Calculations on the gas-phase insertion Ru(CH3)Cp(CO)2 + SiF2 → Ru(SiF2CH3)Cp(CO)2 with ωB97X-D3(BJ) yield a d(Ru–C) of the broken bond in the product of 3.63 Å, a Mayer bond order of the broken Ru-C bond in the product of 0.00, a length of the new ruthenium–silicon bond in the reaction product of 2.32 Å, a Mayer bond order of the new Ru-Si bond in the product of 0.90, a length of the new silicon–carbon bond in the reaction product of 1.86 Å and a Mayer bond order of the new Si-C bond in the product of 1.15. Calculations on the gas-phase ligand exchange Ru(MeCp)2 + Al(CH3)3 → Ru(MeCp)(CH3) + Al(MeCp)(CH3)2 with ωB97X-D3(BJ) yield a length of the first reactant's ruthenium–carbon bond undergoing reaction of 2.16 Å, a MBO of the reacting Ru–C bond in reactant 1 of 2.42, a Hirshfeld partial charge on the Ru atom of the first reactant of 0.30 e, a bond distance d(Al–C) (reactant 2, reacting bond) of 1.96 Å, an Al–C Mayer bond order in the second reactant (reacting bond) of 1.05 and a Hirshfeld charge of the aluminum atom in the second reactant of 0.59 e. With ωB97X-D3(BJ), we obtain for the transition state of the gas-phase reaction Ru(C2H5)Cp(CO)2 + Si(OH)(OSiH3)3 → Ru(OSi(OSiH3)3)Cp(CO)2 + C2H6 (singlet path, step 2 of 2; second reactant: a molecular model of a lone silanol; surface modeled: silica) a ruthenium–carbon distance for the bond that the reaction cleaves of 2.88 Å, a Mayer bond order of the Ru–C bond broken in the reaction of 0.21, a hydrogen–oxygen distance for the bond that the reaction cleaves of 2.27 Å, a Mayer bond order of the H–O bond broken in the reaction of 0.00, a distance between the Ru and O atoms that become bonded in the reaction of 2.74 Å and a ruthenium-oxygen bond order from Mayer analysis for the bond that the reaction forms of 0.12.